First-principles data

Formula & Space group & Theory & Remark & B/G & Longitudinal speed of sound [km/s] & Shear wave velocity [km/s] & Debye-averaged speed of sound [km/s] & Characteristic Debye temperature Θ [K] & Minimum lattice thermal conductivity κ$_{min}$ [W/(m·K)] \\
\hline
Ti$_3$MnRu$_4$ & P4/mmm & r2SCAN & metallic, and in good metals electrons carry most of the heat & 1.97 & 6.41 & 3.53 & 3.93 & 482 & 1.3 \\